According to r²SCAN with semicore states, an O atom (bonded to 1 Ga and 3 Zn at 1.82 to 2.12 Å) in amorphous GaZnO_x (Ga/Zn = 1/5) (non-defective cell, melt-quench realization 5) (remark: such values missed their lab check; a learned potential made the glass) has an oxygen-17 quadrupolar coupling C_Q of -3.68 MHz.
At the HSE06-D3(BJ)//r²SCAN+rVV10 level, the etch step Br2(g) → Br (on a further Si) + Br (on a further Si), with the surface's Si-Si parted, and Si-H formed (the first reaction of Br2 near the Si-Si back bond of (*Si)SiBr3; once the site has reacted with 2 HBr) on H-terminated Si(100)-(2×1) (one H per dimer atom) (cell area 1.18 nm²) (remark: its electronic state is in doubt; its k-points omit Γ, so the gap may be too wide) shows a calculated thin-slab energy gap at the reaction saddle point, taking surface states into account of 0.47 eV.
At the r²SCAN+rVV10 level, the band of the antisymmetric As-H stretch of AsH2 bonded to Si (one mode per cell) at the reacting site after the step AsH3(g) → AsH2* + H* (at the two atoms of one dimer (bare Si and bare Si)) on adsorbate-free Si$_{0.75}$Ge$_{0.25}$(001)-2×1 (2.4 nm² surface cell) (remark: the product may have lower forms) shows a mean bond distance of the stretching bonds of 1.525 Å and a longitudinal Cartesian force constant between the bonded atoms of 16.4 eV/Å².
At the r²SCAN+rVV10 level, one H2O molecule in amorphous-phase SnO$_2$ (lowest-energy site in one cell, centered 2.27 Å from the nearest atom of the pristine glass, shortest contact H–O 1.40 Å) (remark: not checked against measurements; a learned potential made the glass; for the intact gas, which may also react with the glass) shows an E$_{sol}$ (vs. free gas, < 0 if bound) of -0.71 eV and a zero-point vibrational energy (ZPVE) correction to the solution energy of 0.11 eV.
According to ωB97X-D3(BJ), the reactant complex of the gas-phase protolysis Ti(N(CH3)2)2Cl2 + N2H4 → Ti(N(CH3)2)2(NH2NH)Cl + HCl (singlet) has a H–Cl distance (bond formed in the reaction) of 2.55 Å and a H-Cl MBO (bond formed on reaction) of 0.05.
At the harmonic transition-state theory on rev-vdW-DF2 level, the reaction Rh(CH2CHCHCH2)(Cp)* → Rh(CH2CHCCH2)(Cp)* + H* on Rh(211) precovered with 7.9 NH per nm² (supercell area of 1.78 nm²) (remark: this method missed its lab check on clean surfaces' barriers; may be too fast, as any rise to the separated fragments isn't counted) shows a log10 k$_{fwd}$ (s⁻¹) at 200 °C of 6.3, a log10 k$_{fwd}$ (s⁻¹) at 300 °C of 7.3, a log10 k$_{fwd}$ (s⁻¹) at 400 °C of 8.1 and a log10 of the reactive sticking coefficient at 300 °C, neglecting site blocking by the layer of -2.2.
At the harmonic transition-state theory on RPBE//rev-vdW-DF2 level, the reaction chd* → cyclo[CH2CHCHCHCHCH]* + H* on Mo(110) precovered with 2.9 (CH3)3CN per nm² (1.75 nm² cell, chd: 1,3-cyclohexadiene) (remark: any barrier to entering the layer is left out; may be too fast, as any rise to the separated fragments isn't counted) shows a log10 of the reactive sticking coefficient at 300 °C, neglecting site blocking by the layer of -19.1.
According to B3LYP-D4/C-PCM, the second transition state in the aqueous cleavage of the Si-Si bond of Si(SiH3)F2-SiH3 (a cluster model of silicon) by OH⁻ (4 further explicit waters, etchant at 1 mol/L, associative path; at this point: Si-Si breaks and H transfer) has a Si(central)–Si(leaving) bond length of 3.437 Å and an absolute value of the imaginary frequency of 90 cm⁻¹.
At the PBEsol on r²SCAN geometries level, Sb on Os's site in OsAl in Pm-3m (remark: not checked against measurements) shows a defect formation energy of dissolved Sb, chemical potentials fixed by bulk Sb and bulk Os of 1.59 eV.
At the DFT-r2SCAN level, model 3 of an O vacancy near the interface of SiO$_2$ on polar 4H-SiC faces (0.6 Å into the amorphous SiO2 from interface 2, the C face, (000-1), of 4H-SiC against SiO2, at a site bonded to 1 C + 1 Si) (remark: one site in one model; shallow levels aren't counted) shows an energetically favored charge state across the whole 4H-SiC bandgap of 0.00 e.
At the LAK on r²SCAN geometries level, an In atom (neighbours O at 2.11, 2.12, 2.12, 2.22 and 2.25 Å; nearest metal Zn at 3.07 Å; 3.85 Å from the defect) at an O vacancy holding one H (charge 0; as H on metal; the missing O was bonded to 1 In and 3 Zn; nearest metals Zn at 1.7 Å, Zn at 2.0 Å, Zn at 2.2 Å, In at 2.7 Å and Zn at 3.2 Å) in amorphous InZnO_x (In/Zn = 1/5) (remark: not checked against measurements; a learned potential made the glass; the isotropic part lacks core polarization) shows an isotropic hyperfine interaction with the indium-115 nucleus of 45.1 MHz, a ¹¹⁵In hyperfine interaction along the principal axis of weakest coupling of 41.5 MHz, a ¹¹⁵In hyperfine coupling tensor principal component (intermediate in magnitude) of 41.7 MHz and an A$_{max}$(¹¹⁵In) (hyperfine principal value of largest magnitude) of 52.1 MHz.
According to rev-vdW-DF2//r²SCAN+rVV10, the etch step (*As)2(*AsH)GaBr → the surface without it + GaBr(g) (GaBr leaving; once the site has reacted with 1 HBr) on clean GaAs(110) surface (cell area 1.35 nm²) (remark: not checked against measurements; a spin crossing wasn't calculated; it's only for a move to another site; the saddle may be that of another motion) has a maximum energy increase from any state to any later state along the reaction path, counting desorption of 2.24 eV.
At the r²SCAN molecular dynamics level, the recoil ejection of AlH from the surface of initially adsorbate-free Al(111) slab with H added at an areal density of 10.9 nm⁻² (kick along the outward normal to the group AlH as a whole, which has 3 Al-Al and 3 Al-H bonds to the surface and whose Al lies 1.58 Å below the highest atom, 0.83 nm² cell at 0 K, one trajectory after a recoil of 4.123 eV, the departing fragment being the kicked atoms with any ligands that hung on them, less any that have broken away) (remark: the fragment may still share charge with the slab where its flight was stopped) shows a sphere-projected magnetic moment of the leaving fragment at 9.92 fs of 0.00 Bohr magnetons, a sphere-projected magnetic moment of the leaving fragment at 21.53 fs of 0.00 Bohr magnetons, a sphere-projected magnetic moment of the leaving fragment at 36.63 fs of 0.00 Bohr magnetons, a sphere-projected magnetic moment of the leaving fragment at 52.77 fs of 0.00 Bohr magnetons, a sphere-projected magnetic moment of the leaving fragment at 69.83 fs of 0.00 Bohr magnetons and a sphere-projected magnetic moment of the leaving fragment at 94.53 fs of 0.13 Bohr magnetons.
At the r²SCAN+rVV10 level, one Kr atom in amorphous-phase Nb$_2$O$_5$ (at one supercell's bottleneck, with a closest Kr–O contact of 2.62 Å and its centre 1.54 Å from the nearest atom of the empty host) (remark: not checked against measurements; a learned potential made the glass; bonds of the glass change; the gas only turns or shifts at the saddle) shows a permeation barrier (highest point on the lowest-barrier path through the glass, relative to the free gas) of 2.76 eV, a diffusion activation energy E$_D$ (maximum along the most favourable pathway through the glass, measured from the most stable site) of 2.87 eV and a ΔZPE (permeation barrier) of 0.02 eV.
According to DFT-r2SCAN, Se diffusion along the coincidence interface of Rh(111) with Al-terminated α-Al2O3(0001) (matched at 3:1 surface cells, rotated by 30°, Al2O3 strained by -2.2% and -2.2%) (remark: this method missed its lab check; an idealized interface; the cell's two interfaces act on each other across the thin layer) has a relative energy of substitutional Se, referenced to the most stable Se state there of 0.00 eV and a ΔE(Se_Rh–V_Rh) vs. the lowest-energy Se configuration there of 0.38 eV.
At the RPBE//r²SCAN+rVV10 level, the reaction HF(g) → HF(surface, split or whole) on amorphous HfO$_2$ surface with an initial OH density of 6.7 nm⁻², after uptake of 0.8 HF nm⁻² (1.20 nm² supercell) (remark: not checked against measurements; a rebuilt layer, which a real surface needn't reach; one patch of a glass that a learned potential made) shows a mean ΔE$_{rxn}$ from zero up to this coverage of -0.59 eV.
According to HSE06 (partly with r²SCAN force constants) + T-matrix and Boltzmann transport, Si substituting for Zn in cubic ZnTe (1×10²⁰ cm⁻³ neutral defects, silicon relaxed off-site into a vacancy–interstitial-like configuration) (remark: the same calculation in r2SCAN missed its lab check) has a mean phonon relaxation rate due to defect scattering at 0.5 THz of 0.20 ns⁻¹, a mean phonon relaxation rate due to defect scattering at 1 THz of 6.5 ns⁻¹, a mean phonon relaxation rate due to defect scattering at 1.5 THz of 53 ns⁻¹ and a mean phonon relaxation rate due to defect scattering at 2 THz of 65 ns⁻¹.
At the HSE06 on r²SCAN geometries level, a Zn atom (neighbours O at 1.90, 1.92 and 1.97 Å; H at 1.76 Å; nearest metal Zn at 2.87 Å; 1.76 Å from the defect) at an O vacancy holding one H (charge +1; as H on metal; the missing O was bonded to 2 In and 2 Zn; nearest metals Zn at 1.8 Å, In at 2.0 Å, In at 2.5 Å, Zn at 2.7 Å and In at 3.5 Å) in In-Ga-Zn oxide (amorphous, 2:1:3 metal atomic ratio) (remark: such values missed their lab check; a learned potential made the glass) shows a ⁶⁷Zn NMR quadrupolar coupling parameter C_Q of -27.3 MHz and an asymmetry η$_Q$ of the quadrupole coupling tensor of 0.74.
At the binary-encounter-Bethe (BEB) theory on Hartree-Fock orbitals with an ωB97M-V threshold level, gaseous RuBr2(CO)3 (name: dibromotricarbonylruthenium) (remark: not checked against measurements) shows a total electron ionization cross section at 10 eV of 0.133 Å².
At the harmonic transition-state theory on optB88-vdW//rev-vdW-DF2 level, the surface reaction SiHCl$_3$(a) → SiHCl$_2$(a) + Cl(a) on the Si termination of NbSi$_2$(10-12) in the presence of 13.7 preadsorbed Si atoms per nm² (supercell area of 1.53 nm²) (remark: the same calculation in rev-vdW-DF2 missed its lab check on clean surfaces' barriers; the layer has a lower arrangement that the search missed) shows a log10 k$_{fwd}$ (s⁻¹) at 200 °C of 3.5, a log10 k$_{fwd}$ (s⁻¹) at 300 °C of 5.1, a log10 k$_{fwd}$ (s⁻¹) at 400 °C of 6.1 and a log10 of the probability of reaction per surface impingement from the gas at 300 °C of -6.0.
According to DFT-HSE06, Li on Mg's site next to a vacancy of Mg in MgO in Fm-3m (charge -1, spin 1, about C2v symmetry, nucleus: O with 5 Mg at 1.99 to 2.06 Å, 3.04 Å from the atom with the most spin, mean of 2 alike) has a principal component of A(¹⁷O) with the smallest absolute value of 0.78 MHz, a ¹⁷O principal hyperfine coupling constant (middle by magnitude) of 0.87 MHz, a ¹⁷O principal hyperfine coupling constant (largest in magnitude) of -4.45 MHz and a core spin-polarisation contribution to A$_{iso}$(¹⁷O) of 1.35 MHz.
According to DFT-r2SCAN, Sn at the (310)[001] Σ5 STGB of bcc W (substitutional at W site, 3.15 solute atoms/nm²) has a shortest Sn-W contact of 2.73 Å, a net Bader charge of the Sn solute atom of -0.05 e and an increase in normal expansion over the pure, solute-free grain boundary of 0.13 Å.
According to r²SCAN+rVV10, one Ne atom on free-standing monolayer h-BN with a triangular 16-atom hole (ten B and six N) whose 12 rim atoms are replaced by O (upper-side physisorbed state, the relaxed defect's two faces being inequivalent and one denoted upper) has a total spin moment M$_s$ of 0.00 Bohr magnetons.
At the rev-vdW-DF2 level, the band of the rock of CH3 bonded to C (the 2nd highest in wavenumber of 3 such; 2 modes per cell) at the reacting site before the step O-H* + O-SiH2(NHtBu)* → (O)2SiH2* + tBuNH2 (earlier: SiH2(NHtBu)2 binds at O-H and loses NHtBu as tBuNH2) on a-InGaZnO$_4$ terminated by OH at an areal density of 6.9 nm⁻² (1.2 nm² surface cell) (remark: not checked against measurements; one small patch, and a learned potential made the glass) shows an infrared intensity I$_⊥$ (per cell, field perpendicular to the surface plane) of 1.4 km/mol.